{"compound": "MgAlPSe", "space_group": "R3m", "method": "TPSS", "hole effective mass (harmonic mean over directions) [m₀]": 0.400}
{"compound": "TiSi3C4", "space_group": "P3m1", "method": "GFN1-xTB (tight binding)", "hole effective mass (harmonic mean over directions) [m₀]": 1.247, "Voigt–Reuss–Hill shear modulus [GPa]": 91.35, "Hill-averaged Young's modulus [GPa]": 236.1, "c11 [GPa]": 359.2, "c12 [GPa]": 130.8}
{"compound": "Ba3Lu4O9", "space_group": "R32", "method": "DFT (PBEsol)", "hole effective mass (harmonic mean over directions) [m₀]": 0.955, "Voigt–Reuss–Hill shear modulus [GPa]": 56.04, "Hill-averaged Young's modulus [GPa]": 145.0, "c11 [GPa]": 205.2, "c12 [GPa]": 87.61}
{"compound": "CsAgOsO4", "space_group": "I-4", "method": "SCAN+rVV10", "hole effective mass (harmonic mean over directions) [m₀]": 2.984}
{"compound": "K2RbPS4", "space_group": "I-42m", "method": "DFT (PBEsol)", "hole effective mass (harmonic mean over directions) [m₀]": 1.823}
{"compound": "NaRbTa2S4", "space_group": "P-3m1", "method": "DFT (r2SCAN)", "hole effective mass (harmonic mean over directions) [m₀]": 0.480}
{"compound": "Ag2POF5", "space_group": "Imm2", "method": "DFT (PBEsol)", "remark": "doubtful", "hole effective mass (harmonic mean over directions) [m₀]": 7.119}
{"compound": "KLi3O2", "space_group": "Pn-3m", "method": "DFT (r2SCAN)", "remark": "doubtful", "hole effective mass (harmonic mean over directions) [m₀]": 4.778}
{"compound": "CaAlAsO", "space_group": "P6_3mc", "method": "MS-PBEl", "hole effective mass (harmonic mean over directions) [m₀]": 0.340}
{"compound": "BaSn2S3", "space_group": "C2/c", "method": "DFT (PBEsol)", "hole effective mass (harmonic mean over directions) [m₀]": 0.783, "Voigt–Reuss–Hill shear modulus [GPa]": 8.31, "Hill-averaged Young's modulus [GPa]": 21.85, "ν_H": 0.315, "v_L (polycrystal) [km/s]": 2.683}
{"compound": "Al3GaSb3P", "space_group": "R3m", "method": "DFT (PBEsol)", "hole effective mass (harmonic mean over directions) [m₀]": 0.165, "Voigt–Reuss–Hill shear modulus [GPa]": 32.59, "Hill-averaged Young's modulus [GPa]": 82.65, "highest zone-center phonon frequency of the computed cell [cm-1]": 368.1, "enthalpy of mixing ΔH_mix from the P-43m end members Ga4Sb3P and Al4Sb3P [meV atom⁻¹]": 2.619, "ν_H": 0.268}
{"compound": "Cs2BaCl4", "space_group": "I4/mmm", "method": "r2SCAN+D4", "remark": "doubtful", "hole effective mass (harmonic mean over directions) [m₀]": 3.267}
{"compound": "Mg3Zn3S4Se2", "space_group": "P3m1", "method": "DFT (r2SCAN)", "hole effective mass (harmonic mean over directions) [m₀]": 0.467}
{"compound": "K4IClBr2", "space_group": "I-4", "method": "WC", "remark": "doubtful", "hole effective mass (harmonic mean over directions) [m₀]": 8.535}
{"compound": "Sr2K3TlO4", "space_group": "Cm", "method": "r2SCAN+D3(BJ)", "remark": "doubtful", "hole effective mass (harmonic mean over directions) [m₀]": 2.414}
{"compound": "Ge4SSeTe2", "space_group": "R3m", "method": "r2SCAN+rVV10+SOC", "remark": "doubtful: the gap is so narrow that the bands may be inverted", "hole effective mass (harmonic mean over directions) [m₀]": 0.232}
{"compound": "Ag2AsGaO4", "space_group": "P-3m1", "method": "WC", "hole effective mass (harmonic mean over directions) [m₀]": 2.551}
{"compound": "InAlBAs3", "space_group": "Cm", "method": "DFT (r2SCAN)", "hole effective mass (harmonic mean over directions) [m₀]": 0.165, "Voigt–Reuss–Hill shear modulus [GPa]": 49.69, "Hill-averaged Young's modulus [GPa]": 123.7, "ν_H": 0.244, "estimated Vickers hardness (empirical correlation) [GPa]": 7.503}
{"compound": "Rb4H4TeSSe2", "space_group": "Cm", "method": "r2SCAN+D3(BJ)-ATM+SOC", "hole effective mass (harmonic mean over directions) [m₀]": 0.932}
{"compound": "BaLuCuSe3", "space_group": "Cmcm", "method": "DFT (PBEsol)", "hole effective mass (harmonic mean over directions) [m₀]": 0.396, "Voigt–Reuss–Hill shear modulus [GPa]": 29.40, "Hill-averaged Young's modulus [GPa]": 74.56, "ν_H": 0.268, "v_L (polycrystal) [km/s]": 3.632}
{"compound": "B2NP", "space_group": "Pmc2_1", "method": "DFT (PBEsol)", "hole effective mass (harmonic mean over directions) [m₀]": 0.268, "Voigt–Reuss–Hill shear modulus [GPa]": 217.3, "Hill-averaged Young's modulus [GPa]": 498.4, "ν_H": 0.147, "estimated Vickers hardness (empirical correlation) [GPa]": 32.82}
{"compound": "Li3SbSeS3", "space_group": "Cm", "method": "DFT (r2SCAN)", "remark": "doubtful", "hole effective mass (harmonic mean over directions) [m₀]": 1.699}
{"compound": "BaTa2S6", "space_group": "P-31m", "method": "TPSS", "remark": "doubtful", "hole effective mass (harmonic mean over directions) [m₀]": 0.592}
{"compound": "MgHg2ZnTe4", "space_group": "Pmm2", "method": "HSE12", "hole effective mass (harmonic mean over directions) [m₀]": 0.209, "Voigt–Reuss–Hill shear modulus [GPa]": 17.02, "Hill-averaged Young's modulus [GPa]": 45.04, "highest zone-center phonon frequency of the computed cell [cm-1]": 250.2, "ν_H": 0.323, "v_L (polycrystal) [km/s]": 3.219}
{"compound": "Na3IF2", "space_group": "P-3m1", "method": "DFT (LDA)", "remark": "doubtful", "hole effective mass (harmonic mean over directions) [m₀]": 0.472}
{"compound": "CdSiF6", "space_group": "R-3", "method": "DFT (PBEsol)", "remark": "doubtful", "hole effective mass (harmonic mean over directions) [m₀]": 2.735}
{"compound": "K2NbSbO6", "space_group": "Fm-3m", "method": "DFT (r2SCAN)", "remark": "doubtful", "hole effective mass (harmonic mean over directions) [m₀]": 1.363}
{"compound": "Tl2FBr", "space_group": "R-3m", "method": "MS2", "hole effective mass (harmonic mean over directions) [m₀]": 0.386}
{"compound": "KRhTe2", "space_group": "P-3m1", "method": "r2SCAN+D3(BJ)-ATM", "hole effective mass (harmonic mean over directions) [m₀]": 0.648}
{"compound": "K2Li2SSe", "space_group": "P4mm", "method": "WC", "remark": "doubtful", "hole effective mass (harmonic mean over directions) [m₀]": 1.032}
{"compound": "Mg3HgS4", "space_group": "P-43m", "method": "PBEsol+D4", "hole effective mass (harmonic mean over directions) [m₀]": 0.529, "Voigt–Reuss–Hill shear modulus [GPa]": 16.87, "Hill-averaged Young's modulus [GPa]": 46.30, "c11 [GPa]": 72.51, "c12 [GPa]": 54.54}
{"compound": "AgCuTlInTe4", "space_group": "I-4", "method": "hybrid DFT (HSE06)", "remark": "doubtful: the gap is so narrow that the bands may be inverted", "hole effective mass (harmonic mean over directions) [m₀]": 0.081}